DFT results

compound	space group	theory	remark	calculated band gap [eV]
hexagonal AsFeHf	#189	DFT-HSE06	not the ground state	0.00